DFT results

Compound, Space group, Functional, Result
B2 RhAl, -, LDA+SOC, average DOS within approximately ±0.2 eV of the Fermi level 0.293 states/eV per atom; average Fermi velocity 4.909 10⁵ m/s
BaMoSe4, I41/a, HSE06@PBE, calculated minimum direct band gap 1.482 eV
Bi2OS2, Ibam, DFT (r2SCAN), formation energy from the elements -0.68 eV per atom
tolovkite (IrSbS), P213, DD-r2SCANH, calculated band gap Eg 2.06 eV